DFT results

Calculations on the (10$\bar{2}$) facet of PSe [P2$_1$/c] with r2SCAN+rVV10 yield a surface energy per unit area of 0.15 J m⁻².

Calculations on SiP [P6$_3$/mmc] with HSE06 with spin-orbit coupling where it matters, at 300 K yield an electron density-of-states effective mass (HSE06) of 2.26 mₑ.

With GGA-PBEsol, we obtain for NaCl-type ScS a magnetization M of 0.00 μB per atom.

Calculations on MoO$_2$ [I4/m] with r2SCAN+U (remark: the magnetic order is undecided) yield a maximum local moment m$_{max}$ of 1.02 μB and a spontaneous magnetization of 0.00 T.